tetragonal LiLuO2 (space group I4_1/amd, No. 141); PBEsol (remark: without LO-TO splitting); top optical phonon: 516 cm⁻¹
zincblende GaSb (space group F-43m, No. 216); PET-OMAD-S (machine-learned potential); longitudinal speed of sound in a polycrystal: 3.846 km/s; transverse speed of sound in a polycrystal: 2.156 km/s; elastic Debye temperature: 233.8 K [experimental value: longitudinal speed of sound 4.26 km/s (298 K), transverse speed of sound 2.52 km/s, Debye temperature 265 K (bulk value)]